Simulation summary

Calculations on an O atom (bonded to 1 Ga and 3 Zn; 3.69 Å from the defect) at interstitial H (charge +1; as a hydroxyl; nearest metals Zn at 2.2 Å, Ga at 2.4 Å, In at 2.7 Å, Ga at 2.8 Å and In at 2.9 Å) in amorphous InGaZnO₄ (a-InGaZnO₄) with DFT (r2SCAN) (remark: such values missed their lab check; a learned potential made the glass) yield a ¹⁷O QCC (C_Q) of -1.44 MHz and a quadrupolar asymmetry parameter η_Q of 0.45.